optB88-vdW//r²SCAN+rVV10 run on a-Al₂O₃ (7.2 OH/nm²), reaction [C6H6N]* + Mo(C6H6)2 → [C6H6N]Mo(C6H6)* + C6H6 at a full inhibitor layer of aniline (bound by aniline + OH* → C6H6N* + H2O; 4.5 per nm²), less one molecule per cell,, lateral cell area: 1.11 nm² (remark: not checked against measurements; a structure isn't fully relaxed; from a constrained structure, not a true saddle; one patch of a glass that a learned potential made; the slab has a lower form; the true top may be higher) finished: E_TS relative to the separated reactants = 1.57 eV